DFT results

[optB88-vdW//r2SCAN+rVV10] hydroxylated monoclinic HfO2(-111), with 2.3 terminal OH and 2.3 bridging OH per nm², reaction O-H* + HfCp(NMe2)3 → O-Hf(C5H5)(NMe2)2* + HNMe2 (HfCp(NMe2)3 = (cyclopentadienyl)tris(dimethylamido)hafnium), 1.31 nm² cell (remark: r2SCAN+rVV10 missed its lab check on barriers; a lower path may exist): transition-state energy relative to the adsorbed state = 0.16 eV, transition-state energy relative to the separated reactants = -1.24 eV
[transition-state theory on r2SCAN+rVV10] pristine TiN(100), reaction [C6H6N]* + ZrCl4 → Cl* + [C6H6N]ZrCl3 at a full inhibitor layer of aniline (bound by aniline → C6H6N* + ½ H2; 4.5 per nm²), 1.78 nm² supercell, gas pressure 10 Pa (remark: not checked against measurements; from a constrained structure, not a true saddle; the constraint may raise the top; with estimated vibrations): Arrhenius activation energy at 250 °C, relative to the adsorbed state = 1.40 eV, log10 of the prefactor of the reaction from the adsorbed state in s⁻¹ at 250 °C = 13.1, log10(k/s⁻¹) from the adsorbed state at 250 °C = -0.4, log10 of the reactive sticking coefficient at 250 °C = -15.3